Compound & Space group & Case & Method & Calculated bandgap energy [eV] \\
\hline
CdCm2Se4 & Fd-3m & - & HSE06 & 1.3 \\
TiAl8C7 & R-3m & - & HSE06 & 0.1 \\
(NH4)3CsSn4Cl12 & P1 & - & G0W0 with spin-orbit coupling & 4.3 \\
Al5Si18C20PN4 & Pm & - & HSEsol & 2.4 \\
As2O5 & Pnma & - & DD-RSH-CAM with spin-orbit coupling & 4.8 \\
O$_{6}$Sr$_{2}$W & P2$_{1}$/c & - & HSE06 & 4.6 \\
AgBaCuGeS$_{4}$ & I-4 & - & an optimally tuned hybrid with spin-orbit coupling & 2.3 \\
Ag$_{9}$S$_{8}$Sr$_{3}$ & Pc & - & r2SCAN & 0.0 \\
Be$_{4}$Se$_{3}$Te & R3m & - & HSE06 & 2.3 \\
Al$_{3}$Ba$_{2}$O$_{18}$Sb$_{3}$Sr$_{4}$ & P-3m1 & - & evGW0 & 4.9 \\
Ba$_{2}$F$_{13}$KLiN$_{3}$Th$_{4}$ & Cmmm & - & HSE06 & 4.6 \\
La$_{2}$SeSiSr$_{2}$Te$_{2}$ & R-3m & - & G0W0 with spin-orbit coupling & 0.2 \\
Ta$_{2}$W$_{7}$ & Im-3m & spin polarisation off & r2SCAN & 0.0 \\
BiMgO$_{6}$Sb & P-42$_{1}$m & - & HSE06 & 1.6 \\
Bi$_{2}$NiO$_{4}$ & P4/ncc & - & HSE06 & 2.2 \\
AlGe$_{3}$Pt$_{4}$ & Pm & - & r2SCAN & 0.0 \\
CoGaSn & R-3m & - & r2SCAN & 0.0 \\
Ba$_{2}$C$_{3}$ & C2/m & - & HSE06 & 0.8 \\
AgCu4I5 & I-4 & - & HSE06 with spin-orbit coupling & 2.3 \\
Al$_{3}$BaLiN$_{4}$ & P4$_{2}$/m & - & DD-RSH-CAM with spin-orbit coupling & 4.1 \\
Cs6KBi3F20 & Fmm2 & - & HSE06 & 1.9 \\
Cl$_{4}$Cs$_{2}$Ge & Fmm2 & - & HSE06 & 2.8 \\
Ca$_{2}$O$_{24}$S$_{6}$SbSn & R3 & spin polarisation off & r2SCANh & 2.6 \\
AuGe16F31 & P1 & - & r2SCAN+D4 & 2.8 \\
As$_{6}$Ge$_{5}$O$_{25}$ & R-3 & - & HSE06 & 4.9 \\
Ba2Ag2Te3 & C2/m & - & r2SCAN & 1.6 \\
ClF$_{6}$LaTi & P6$_{3}$/mmc & - & DD-r2SCANH with spin-orbit coupling & 5.9 \\
BGa$_{7}$N$_{8}$ & Cm & - & r2SCAN & 2.5 \\
μ-yttrium borate & C2/c & - & r2SCAN & 5.8 \\
U2SbN2 & I4/mmm & - & HSE06 & 0.0 \\
AgLu$_{11}$O$_{28}$Ta$_{4}$ & P1 & spin polarisation off & r2SCANh & 1.9 \\
Cs$_{4}$O$_{5}$Te & I4 & - & DD-r2SCANH with spin-orbit coupling & 5.3 \\